With HSE06, we obtain for Li on Si's site in 4H-SiC (P63mc) (on the 2a site with 4 C neighbours at a mean 1.88 Å) a shortest Li–C bond length, q = +1 of 2.09 Å, a displacement of Li from the lattice site in charge state +1 of 0.07 Å, a shortest Li–C bond length, q = 0 of 2.08 Å, a displacement of Li from the lattice site in charge state 0 of 0.06 Å, a shortest Li–C bond length, q = -1 of 1.95 Å and a displacement of Li from the lattice site in charge state -1 of 0.12 Å.
With DD-RSH-CAM, we obtain for substitutional Li in diamond (C) a shortest Li–C bond length, q = -2 of 1.69 Å, a displacement of Li from the lattice site in charge state -2 of 0.13 Å, a shortest Li–C bond length, q = -3 of 1.71 Å and a displacement of Li from the lattice site in charge state -3 of 0.01 Å.